According to TASK, a Ga vacancy near the interface of amorphous SiO2 on amorphous InGaZnO4 (2.6 Å into the amorphous InGaZnO4 from interface 1) (remark: one site in one model; a metastable level in HSE06; the glass itself may hold the carrier; includes a wider rearrangement of the stack; the same calculation in HSE06 missed its lab check) has a transition level above valence band of amorphous InGaZnO4 (0/-1) of 0.12 eV, a transition level above valence band of amorphous InGaZnO4 (-1/-2) of 0.70 eV and a transition level above valence band of amorphous InGaZnO4 (-2/-3) of 0.51 eV.